Computed values

KInSb3P (space group Pnma) by r²SCAN => volume 33.0 Å³ per atom
Bi2CoMnO6 (space group C2/c, no. 15) by HSE06 (remark: without scattering by spins) => lattice thermal conductivity along a at 300 K by the Boltzmann equation in HSE06 2.38 W/(m K), lattice thermal conductivity along b at 300 K by the Boltzmann equation in HSE06 2.17 W/(m K), lattice thermal conductivity along c at 300 K by the Boltzmann equation in HSE06 2.56 W/(m K), mean lattice thermal conductivity with one isotope of each element at 300 K by the Boltzmann equation in HSE06 2.37 W/(m K), lattice thermal conductivity in its best direction at 300 K by the Boltzmann equation in HSE06 2.56 W/(m K)
KAcTe2 (space group Fd-3m, no. 227) by r²SCAN+rVV10 => shear modulus 17 GPa, Young's modulus 42 GPa
(BF3)(CF4)2(SeF4) (space group P1, no. 1), (1-10) surface plane by r²SCAN+D4 => surface energy 0.07 J/m²
PdSnS (space group Pca21, no. 29), temperature: 300 by Boltzmann equation in PET-MAD, on a structure that the potential relaxed and DFT didn't => share of the lattice thermal conductivity that is tunnelling between modes at 300 K by the Boltzmann equation in a learned potential 1.00 %, share of the heat-carrying phonons' scattering that is by four-phonon collisions at 300 K by the Boltzmann equation in a learned potential 4.0 %, free path beyond which half of the heat is carried at 300 K by the Boltzmann equation in a learned potential 107.7 nm, lattice thermal conductivity along a at 300 K by the Boltzmann equation in a learned potential 10.92 W/(m K), lattice thermal conductivity along b at 300 K by the Boltzmann equation in a learned potential 9.19 W/(m K), lattice thermal conductivity along c at 300 K by the Boltzmann equation in a learned potential 11.69 W/(m K)
K3SrScTi3O10 (space group Pm, no. 6) by r²SCAN => density 3.30 g/cm³, energy above competing phases 80 meV/atom, cohesive energy 5.85 eV/atom
Ag2ZnSiO4 (space group Pc, no. 7) by r²SCAN => calculated least direct gap 1.14 eV
InGeF6 (space group R-3) by r²SCAN+rVV10 => volume 13.4 Å³ per atom
ScAl3N4 (space group Pmn21, no. 31) by r²SCAN (remark: without LO-TO splitting) => highest zone-center phonon frequency 781 cm⁻¹
Ca4LaIr (space group I4/m, no. 87) by r²SCAN => volume 37.8 Å³ per atom
Er2Mo2O7 (space group P21, no. 4) by r²SCAN+U => density 7.86 g/cm³, energy above competing phases 61 meV/atom
Ba3Al6Ge2O16 (space group C2, no. 5) by r²SCAN => density 3.88 g/cm³, energy above competing phases 45 meV/atom, cohesive energy 5.96 eV/atom
ZnCo2O4 (space group Fd-3m, no. 227) by r²SCAN => electronic permittivity by r2SCAN 6.82
ScNi2CuBe2 (space group Cmmm, no. 65) by r²SCAN => resistivity at 300 K of a square wire 8 nm wide in r2SCAN 14.9 μΩ cm
Y3CS (space group C2) by PBEsol => volume 21.4 Å³ per atom
SbAs3O6 (space group P21), (120) surface by r²SCAN (remark: may be polar) => surface energy 0.48 J/m²